r2SCAN predicts that ZnBa₂TeF₄ (space group Pm) has a computed E_g of 2.23 eV.

r2SCAN+rVV10 predicts that Pt₂PdLa₂Ba (space group Cmcm) has a shear modulus G of 20 GPa and an elastic modulus of 54 GPa.

r2SCAN gives AlNi₆Nb (space group Pm-3m) (face: (1 1 1)) a surface energy of the most stable (111) termination of 2.21 J/m2 and a work function of the most stable (111) termination of 4.97 eV.

HSE06 gives Be3TeSe2 (space group P61) a computed direct band gap of 3.60 eV.

r2SCAN predicts that AmAlN₂ (space group Fdd2) has a ΔE_f of -1.20 eV per atom.

r2SCAN gives a (01-12)-oriented TiAlO₃ surface (space group R32) a surface energy σ of 1.52 J/m2.

r2SCAN gives CaSnI4 (space group P2/m) a bulk modulus of 9 GPa.

r2SCAN+rVV10 gives Ba₅P₃ (space group Pnma) a theoretical density of 4.63 g/cm^3, a signed distance to the hull of all other phases (positive above) of 21 meV/atom, an E_coh of 3.89 eV per atom and a total density of states (TDOS) at E_F of 0.13 per eV per atom.

revTPSS gives Re₃Nb₅ (space group Im-3m) a theoretical density of 13.01 g/cm^3 and a total density of states (TDOS) at E_F of 0.44 per eV per atom.

r2SCAN predicts that a (11-1)-oriented Al₂Zn₄AgLiO₈ surface (space group Pc) (remark: may be polar) has a surface energy σ of 1.04 J/m2.

r2SCAN+rVV10 gives the (211) surface of LiAuIn2 (space group Fm-3m) a surface energy σ of 0.58 J/m2.

HSE06 predicts that Ta₂Hg₂O₇ (space group Imma) has a ΔE_f of -1.96 eV per atom.